When a (11-20) slab of AlB2-type HfB2 (#191) is calculated with r2SCAN meta-GGA, the surface energy σ is 3.8 J/m^2.
When a (111) slab of Ni2GeSi (#11) (spin-restricted) is calculated with r2SCAN+rVV10, the surface energy σ is 1.8 J/m^2.
We ran r2SCAN meta-GGA on a (100) slab of GdPdAl (#62) and found that its surface energy σ is 1.4 J/m^2.
When the (310) surface of Mg2Ir5AlB2 (P4/mbm) is calculated with r2SCAN meta-GGA, the surface energy σ is 2.3 J/m^2.
We ran DFT (PBEsol) on a (331) slab of L21 Ni2VAl (spin-restricted) and found that its surface energy σ is 2.3 J/m^2.
We ran RPBE on a (103) slab of FeCo3Al2 (#123) and found that its surface energy σ is 2.0 J/m^2.
We ran r2SCAN meta-GGA on a (102) slab of Mo3MnB4 (#6) and found that its surface energy σ is 2.8 J/m^2.
When the (011) surface of Ni3B (Pnma) (no spin) is calculated with r2SCAN+rVV10, the surface energy σ is 2.8 J/m^2.
When the (110) surface of Co2TaGa (Fm-3m) is calculated with r2SCAN meta-GGA, the surface energy σ is 2.6 J/m^2.
We ran r2SCAN+rVV10 on a (10-11) slab of hR24-WB3 and found that its surface energy σ is 3.2 J/m^2.
We ran r2SCAN meta-GGA on the (0001) surface of Ba3CoN3 (P63/m) and found that its surface energy σ is 0.5 J/m^2.
When a (21-30) slab of SrCoOSe (#186) is calculated with r2SCAN+rVV10, the surface energy σ is 0.9 J/m^2.
When the (100) surface of Ta2MoIr (P42/mmc) is calculated with r2SCAN meta-GGA, the surface energy σ is 2.8 J/m^2.
When a (100) slab of BaBiBS4 (#12) is calculated with r2SCAN meta-GGA, the surface energy σ is 0.1 J/m^2.
When the (103) surface of La3Ti2N6 (I4/mmm) is calculated with r2SCAN meta-GGA, the surface energy σ is 1.1 J/m^2.
We ran r2SCAN+rVV10 on a (110) slab of La16Pd15ZnSb32 (#121) and found that its surface energy σ is 1.1 J/m^2.
We ran r2SCAN meta-GGA on a (1-10) slab of BiIn24Al7N32 (#1) and found that its surface energy σ is 1.4 J/m^2.
When a (101) slab of Nb2VC2 (#12) is calculated with DFT (PBEsol), the surface energy σ is 2.5 J/m^2.
We ran r2SCAN meta-GGA on the (112) surface of AgMg2GaS4 (I-42m) and found that its surface energy σ is 0.8 J/m^2.
We ran r2SCAN meta-GGA on the (10-13) surface of Nb2Be3Al (P63/mmc) and found that its surface energy σ is 2.6 J/m^2.
When the (30-31) surface of ScMnSi (P-62m) is calculated with r2SCAN meta-GGA, the surface energy σ is 1.8 J/m^2.
We ran r2SCAN meta-GGA on a (130) slab of Nb4AlC2 (#63) and found that its surface energy σ is 2.2 J/m^2.
We ran r2SCAN+rVV10 on a (230) slab of wurtz-stannite Ag2CdSiS4 (remark: perhaps lowered by a distortion) and found that its surface energy σ is 0.4 J/m^2.
We ran r2SCAN+rVV10 on a (101) slab of BiCu2O4 (#88) and found that its surface energy σ is 1.2 J/m^2.